Computed values

- Mg7Pb25Se8S24 (space group R3m): r2SCAN+rVV10 volume 25 Å³ per atom
- CuAu-type BiNa: r2SCAN+rVV10 volume 28 Å³ per atom
- Ba3LaTi4O12 (space group P63/mmc): r2SCAN meta-GGA volume 13 Å³ per atom
- Mn2Os3C (space group P-6m2): r2SCAN meta-GGA volume 12 Å³ per atom
- Pt2Au4Ge (space group I4/mmm): r2SCAN meta-GGA volume 17 Å³ per atom
- YTlTe4 (space group I4/mcm): r2SCAN+rVV10 volume 33 Å³ per atom
- boron monosulfide (space group P2/m): optB86b-vdW volume 14 Å³ per atom
- PaInO3 (space group R3m), nonmagnetic calculation: r2SCANh volume 17 Å³ per atom